| crystal | symmetry | case | functional | remark | gallium-69 contact hyperfine constant [MHz] | b(⁶⁹Ga) (axial hf term, A∥ = a + 2b) [MHz] |
|---|---|---|---|---|---|---|
| wurtzite gallium(III) nitride | P6₃mc, hexagonal | Cd_Ga–Sn_Ga pair, charge +1, spin 1/2, about Cs symmetry, nucleus: Ga with 4 N at 1.93 to 1.95 Å, 1.95 Å from the atom with the most spin | PBEsol on HSE06 geometries | the isotropic part lacks core polarization | -44.7 | 1.86 |
| beta-Ga2O3 | C2/m | C on O's site next to Fe on Ga's site, charge +1, spin 2, on the Ga site with 6 O at a mean 2.00 Å and the O site with 3 Ga at a mean 1.87 Å, about Cs symmetry, nucleus: Ga with 3 O at 1.83 to 1.90 Å and 1 C at 1.99 Å, 3.32 Å from the atom with the most spin, mean of 2 alike | DD-PBE0 on HSE06 geometries | may be spin-contaminated; the isotropic part lacks core polarization | 11.0 | -1.88 |